First-principles data

crystal & symmetry & method & lowest optical-branch frequency at the BZ center (negative for an imaginary mode) [1/cm] \\
\hline
Mg2Cu2Sr3P4 & P-3m1 & PET-OMAD-S (machine-learned potential) & 63.31 \\